{"formula": "silicon", "case": "Cu_Si defect, net spin 0 μB at charge -1 and 1 μB at charge -2", "xc": "DD-r²SCAN", "remark": "the spin is unsure; such barriers missed their lab check, and real ones can be far lower", "classical electron trapping barrier from configuration-coordinate potential energy curves, defect charge -1 before capture [eV]": 0.04, "Marcus-theory energy barrier to electron capture, initial charge -1 [eV]": 0.04, "Eb (Marcus), hole capture, q = -2 [eV]": 1.71}
{"formula": "amorphous Al2O3 with 7.2 OH per nm², carrying the product of Mo(cht)(CO)3 → Mo(cht)(CO)2* + CO", "case": "reaction Mo(cht)(CO)2* + H2 → MoH(CO)2(cht·H)*, 1.11 nm² cell, gas at 10 Pa", "xc": "transition-state theory on HSE06-D3(BJ)//r²SCAN+rVV10", "remark": "not checked against measurements; a higher saddle may lie on the way; one patch of a glass that a learned potential made; the slab has a lower form; with estimated vibrations", "base-10 logarithm of the unimolecular rate constant from the adsorbed state in s⁻¹ at 250 °C": -0.4}
{"formula": "4H-silicon carbide", "case": "Ru_Si defect, in its lowest form at each charge", "xc": "r²SCAN", "remark": "not checked against measurements", "(+/0) donor level above the valence band [eV]": 0.44, "pressure coefficient of ε(+1/0) − EV [meV/GPa]": 4, "d[EC − ε(+1/0)]/dP [meV/GPa]": -1}
{"formula": "SiO2 on Si(001)", "case": "Si dangling bond (backed by three Si, a centre of the Pb family) near the interface, 1.0 Å into the Si from interface 1", "xc": "TASK", "remark": "one site in one model; shallow levels aren't counted", "equilibrium charge state at EF = E_VBM of Si [e]": 0.00, "most stable charge state for a Fermi level at the Si conduction-band edge [e]": -1}
{"formula": "reaction Ni(acac)2* → Ni(acac)* + acac* on Al/Ni-terminated NiAl(110) precovered with 2.4 CH3 per nm²", "case": "1.64 nm² cell, acac: acetylacetonate", "xc": "optB88-vdW//rev-vdW-DF2", "remark": "the same calculation in rev-vdW-DF2 missed its lab check on clean surfaces' barriers; only an estimate, as no saddle converged; the clean surface's value is doubtful; it binds differently on the clean surface", "coverage-induced shift of the transition-state energy from its clean-surface value, both relative to the gas phase [eV]": 0.42}
{"formula": "a 4-layer stack of BN in Ab Bc Ab Ba stacking", "case": "sites lettered from the bottom, anions in capitals", "xc": "HSE06 on r²SCAN+rVV10 geometries", "remark": "not checked against measurements", "fraction of the CBM probability density in layer 1 from the bottom [%]": 8, "fraction of the CBM probability density in layer 2 from the bottom [%]": 44, "fraction of the CBM probability density in layer 3 from the bottom [%]": 35, "fraction of the CBM probability density in layer 4 from the bottom [%]": 13}
{"formula": "ordered InAs₀.₂₅P₀.₇₅", "sg": "No. 215", "case": "F_P defect, an ordered alloy", "xc": "r²SCAN+rVV10 with HSE06 band edges", "maximum stable charge state, q_max [e]": 2, "lower end of the stable charge-state range [e]": 0.00}
{"formula": "low-density amorphous InGaZnO₄ (4.75 g/cm³)", "case": "O atom (bonded to 2 In and 1 Ga; 3.26 Å from the defect) at an O vacancy (charge +2; the missing O was bonded to 3 In and 1 Ga; nearest metals In at 2.4 Å, In at 2.6 Å, Ga at 2.7 Å, In at 3.0 Å and Zn at 3.6 Å)", "xc": "HSE06 on r²SCAN geometries", "remark": "such values missed their lab check; a learned potential made the glass; the structure isn't a minimum in HSE06; includes a lasting rearrangement of the glass", "¹⁷O NMR quadrupolar coupling parameter C_Q [MHz]": 5.95}